Simulation summary

We ran HSE06 on r2SCAN geometries on an O vacancy (charge +1; the missing O was bonded to 1 In and 2 Ga; nearest metals Ga at 1.6 Å, Ga at 2.8 Å, In at 2.8 Å, In at 2.9 Å and Zn at 3.2 Å) in amorphous phase of In-Ga-Zn-O with 1:2:1 cation stoichiometry (remark: not checked against measurements; a learned potential made the glass; this form is never the stable one in HSE06) and found that its standard deviation of the full EPR spectrum due to In, Ga and H hyperfine splittings is 132.5 mT, its second-moment width √M_2 of the full In, Ga and H ESR hyperfine envelope omitting the nucleus with the largest share of M_2 is 19.2 mT and its unpaired-spin participation ratio relative to the cell size (about 170 atoms) is 0.020. When a 4-atom Cu cluster on Ru(0001), with a full layer of H in fcc hollows (most stable flat-lying geometry) is calculated with r2SCAN+rVV10, the shortest Cu-Cu distance in the cluster is 2.43 Å, the shortest bond length to surface H is 1.88 Å, the cluster charge by Bader (QTAIM) partitioning is 0.81 e, the cluster-projected net spin moment, Hirshfeld scheme is 0.0 Bohr magnetons and the adhesion energy from a single-point free-cluster reference at the supported geometry (positive if bound) is 6.42 eV.